First-principles data

Compound	Case	Method	Shortest Ru-Al distance (adsorbate Ru, surface Al) [Å]	Shortest O-Al distance (adsorbate O, surface Al) [Å]	Longest carbon-carbon bond length in the adsorbate [Å]	Longest C-O bond length in the adsorbate [Å]	Longest Ru-C bond length in the adsorbate [Å]
Ru(acac)2(CO)2 adsorbed on Al-terminated RuAl(100)	acac: acetylacetonate	rev-vdW-DF2	2.95	1.82	1.51	1.36	2.30